First-principles data

According to Boltzmann equation in PET-MAD, on a structure that the potential relaxed and DFT didn't, Mg2TaN3 (C2/c) (temperature: 300) has an average lattice thermal conductivity at 300 K from the Boltzmann transport equation with a machine-learned potential of 3.51 W m⁻¹ K⁻¹, a BTE-calculated κ_latt in the direction of easiest heat flow at 300 K (ML interatomic potential) of 5.29 W m⁻¹ K⁻¹, a lattice thermal conductivity along the least conductive direction at 300 K (BTE, machine-learned potential) of 2.17 W m⁻¹ K⁻¹, a highest-to-lowest directional ratio of lattice thermal conductivity κl at 300 K obtained by solving the BTE with a machine learning potential (MLP) of 2.44, a κL,avg (300 K, isotopically pure, BTE, MLIP) of 3.57 W m⁻¹ K⁻¹ and a phonon ⟨Γ/ω⟩ at 300 K (MLIP, BTE) of 4.3 %. At the Boltzmann equation in PET-MAD, on a structure that the potential relaxed and DFT didn't level, CsBaI3 (Pnma) (temperature: 300) shows an average lattice thermal conductivity at 300 K from the Boltzmann transport equation with a machine-learned potential of 0.38 W m⁻¹ K⁻¹, a BTE-calculated κ_latt in the direction of easiest heat flow at 300 K (ML interatomic potential) of 0.41 W m⁻¹ K⁻¹, a lattice thermal conductivity along the least conductive direction at 300 K (BTE, machine-learned potential) of 0.36 W m⁻¹ K⁻¹, a highest-to-lowest directional ratio of lattice thermal conductivity κl at 300 K obtained by solving the BTE with a machine learning potential (MLP) of 1.16, a κL,avg (300 K, isotopically pure, BTE, MLIP) of 0.38 W m⁻¹ K⁻¹ and a phonon ⟨Γ/ω⟩ at 300 K (MLIP, BTE) of 4.7 %. At the Boltzmann equation in PET-MAD, on a structure that the potential relaxed and DFT didn't level, CsInMo2O8 (R-3) (temperature: 300) shows an average lattice thermal conductivity at 300 K from the Boltzmann transport equation with a machine-learned potential of 1.20 W m⁻¹ K⁻¹, a BTE-calculated κ_latt in the direction of easiest heat flow at 300 K (ML interatomic potential) of 1.47 W m⁻¹ K⁻¹, a lattice thermal conductivity along the least conductive direction at 300 K (BTE, machine-learned potential) of 0.67 W m⁻¹ K⁻¹, a highest-to-lowest directional ratio of lattice thermal conductivity κl at 300 K obtained by solving the BTE with a machine learning potential (MLP) of 2.19, a κL,avg (300 K, isotopically pure, BTE, MLIP) of 1.21 W m⁻¹ K⁻¹ and a phonon ⟨Γ/ω⟩ at 300 K (MLIP, BTE) of 5.6 %. At the Boltzmann equation in PET-MAD, on a structure that the potential relaxed and DFT didn't level, BiScO4 (Cmmm) (temperature: 300) shows an average lattice thermal conductivity at 300 K from the Boltzmann transport equation with a machine-learned potential of 21.52 W m⁻¹ K⁻¹, a BTE-calculated κ_latt in the direction of easiest heat flow at 300 K (ML interatomic potential) of 30.51 W m⁻¹ K⁻¹, a lattice thermal conductivity along the least conductive direction at 300 K (BTE, machine-learned potential) of 14.16 W m⁻¹ K⁻¹, a highest-to-lowest directional ratio of lattice thermal conductivity κl at 300 K obtained by solving the BTE with a machine learning potential (MLP) of 2.15, a κL,avg (300 K, isotopically pure, BTE, MLIP) of 21.53 W m⁻¹ K⁻¹ and a phonon ⟨Γ/ω⟩ at 300 K (MLIP, BTE) of 1.3 %. At the Boltzmann equation in PET-MAD, on a structure that the potential relaxed and DFT didn't level, zinc monosulfide (ZnS) (P4_2/mnm) (temperature: 300) shows an average lattice thermal conductivity at 300 K from the Boltzmann transport equation with a machine-learned potential of 14.78 W m⁻¹ K⁻¹, a BTE-calculated κ_latt in the direction of easiest heat flow at 300 K (ML interatomic potential) of 17.70 W m⁻¹ K⁻¹, a lattice thermal conductivity along the least conductive direction at 300 K (BTE, machine-learned potential) of 13.33 W m⁻¹ K⁻¹, a highest-to-lowest directional ratio of lattice thermal conductivity κl at 300 K obtained by solving the BTE with a machine learning potential (MLP) of 1.33, a κL,avg (300 K, isotopically pure, BTE, MLIP) of 15.50 W m⁻¹ K⁻¹ and a phonon ⟨Γ/ω⟩ at 300 K (MLIP, BTE) of 1.9 %. As measured, ZnS (phase not stated) has a thermal conductivity of 27 W/(m K) (polycrystal, CVD, multispectral grade). At the Boltzmann equation in PET-MAD, on a structure that the potential relaxed and DFT didn't level, lanthanum tungsten nitride (LaWN3) (R3c) (temperature: 300) shows an average lattice thermal conductivity at 300 K from the Boltzmann transport equation with a machine-learned potential of 9.30 W m⁻¹ K⁻¹, a BTE-calculated κ_latt in the direction of easiest heat flow at 300 K (ML interatomic potential) of 9.74 W m⁻¹ K⁻¹, a lattice thermal conductivity along the least conductive direction at 300 K (BTE, machine-learned potential) of 8.40 W m⁻¹ K⁻¹, a highest-to-lowest directional ratio of lattice thermal conductivity κl at 300 K obtained by solving the BTE with a machine learning potential (MLP) of 1.16, a κL,avg (300 K, isotopically pure, BTE, MLIP) of 9.31 W m⁻¹ K⁻¹ and a phonon ⟨Γ/ω⟩ at 300 K (MLIP, BTE) of 1.8 %. At the Boltzmann equation in PET-MAD, on a structure that the potential relaxed and DFT didn't level, Ca3Cu2Be2As4 (P-3m1) (temperature: 300) shows an average lattice thermal conductivity at 300 K from the Boltzmann transport equation with a machine-learned potential of 5.29 W m⁻¹ K⁻¹, a BTE-calculated κ_latt in the direction of easiest heat flow at 300 K (ML interatomic potential) of 6.57 W m⁻¹ K⁻¹, a lattice thermal conductivity along the least conductive direction at 300 K (BTE, machine-learned potential) of 2.74 W m⁻¹ K⁻¹, a highest-to-lowest directional ratio of lattice thermal conductivity κl at 300 K obtained by solving the BTE with a machine learning potential (MLP) of 2.40, a κL,avg (300 K, isotopically pure, BTE, MLIP) of 5.35 W m⁻¹ K⁻¹ and a phonon ⟨Γ/ω⟩ at 300 K (MLIP, BTE) of 1.5 %. According to Boltzmann equation in PET-MAD, on a structure that the potential relaxed and DFT didn't, CsIrS2 (R-3m) (temperature: 300) has an average lattice thermal conductivity at 300 K from the Boltzmann transport equation with a machine-learned potential of 4.26 W m⁻¹ K⁻¹, a BTE-calculated κ_latt in the direction of easiest heat flow at 300 K (ML interatomic potential) of 5.81 W m⁻¹ K⁻¹, a lattice thermal conductivity along the least conductive direction at 300 K (BTE, machine-learned potential) of 1.18 W m⁻¹ K⁻¹, a highest-to-lowest directional ratio of lattice thermal conductivity κl at 300 K obtained by solving the BTE with a machine learning potential (MLP) of 4.94, a κL,avg (300 K, isotopically pure, BTE, MLIP) of 4.29 W m⁻¹ K⁻¹ and a phonon ⟨Γ/ω⟩ at 300 K (MLIP, BTE) of 3.6 %. According to Boltzmann equation in PET-MAD, on a structure that the potential relaxed and DFT didn't, lanthanum fluoroselenide (LaSeF) (P-6m2) (temperature: 300) has an average lattice thermal conductivity at 300 K from the Boltzmann transport equation with a machine-learned potential of 6.05 W m⁻¹ K⁻¹, a BTE-calculated κ_latt in the direction of easiest heat flow at 300 K (ML interatomic potential) of 6.06 W m⁻¹ K⁻¹, a lattice thermal conductivity along the least conductive direction at 300 K (BTE, machine-learned potential) of 6.04 W m⁻¹ K⁻¹, a highest-to-lowest directional ratio of lattice thermal conductivity κl at 300 K obtained by solving the BTE with a machine learning potential (MLP) of 1.00, a κL,avg (300 K, isotopically pure, BTE, MLIP) of 6.15 W m⁻¹ K⁻¹ and a phonon ⟨Γ/ω⟩ at 300 K (MLIP, BTE) of 1.5 %. At the Boltzmann equation in PET-OMat, on a structure that the potential relaxed and DFT didn't level, Li2SmCuAs2 (P6_3mc) (temperature: 300) shows an average lattice thermal conductivity at 300 K from the Boltzmann transport equation with a machine-learned potential of 3.59 W m⁻¹ K⁻¹, a BTE-calculated κ_latt in the direction of easiest heat flow at 300 K (ML interatomic potential) of 4.27 W m⁻¹ K⁻¹, a lattice thermal conductivity along the least conductive direction at 300 K (BTE, machine-learned potential) of 2.25 W m⁻¹ K⁻¹, a highest-to-lowest directional ratio of lattice thermal conductivity κl at 300 K obtained by solving the BTE with a machine learning potential (MLP) of 1.90, a κL,avg (300 K, isotopically pure, BTE, MLIP) of 3.64 W m⁻¹ K⁻¹ and a phonon ⟨Γ/ω⟩ at 300 K (MLIP, BTE) of 2.4 %. According to Boltzmann equation in PET-MAD, on a structure that the potential relaxed and DFT didn't, RbP2N3F2 (Fdd2) (temperature: 300) has an average lattice thermal conductivity at 300 K from the Boltzmann transport equation with a machine-learned potential of 2.12 W m⁻¹ K⁻¹, a BTE-calculated κ_latt in the direction of easiest heat flow at 300 K (ML interatomic potential) of 2.58 W m⁻¹ K⁻¹, a lattice thermal conductivity along the least conductive direction at 300 K (BTE, machine-learned potential) of 1.56 W m⁻¹ K⁻¹, a highest-to-lowest directional ratio of lattice thermal conductivity κl at 300 K obtained by solving the BTE with a machine learning potential (MLP) of 1.65, a κL,avg (300 K, isotopically pure, BTE, MLIP) of 2.12 W m⁻¹ K⁻¹ and a phonon ⟨Γ/ω⟩ at 300 K (MLIP, BTE) of 2.7 %. At the Boltzmann equation in PET-MAD, on a structure that the potential relaxed and DFT didn't level, NaCo2AuO4 (P-6m2) (temperature: 300) shows an average lattice thermal conductivity at 300 K from the Boltzmann transport equation with a machine-learned potential of 41.13 W m⁻¹ K⁻¹, a BTE-calculated κ_latt in the direction of easiest heat flow at 300 K (ML interatomic potential) of 58.64 W m⁻¹ K⁻¹, a lattice thermal conductivity along the least conductive direction at 300 K (BTE, machine-learned potential) of 6.13 W m⁻¹ K⁻¹, a highest-to-lowest directional ratio of lattice thermal conductivity κl at 300 K obtained by solving the BTE with a machine learning potential (MLP) of 9.56, a κL,avg (300 K, isotopically pure, BTE, MLIP) of 41.16 W m⁻¹ K⁻¹ and a phonon ⟨Γ/ω⟩ at 300 K (MLIP, BTE) of 0.6 %.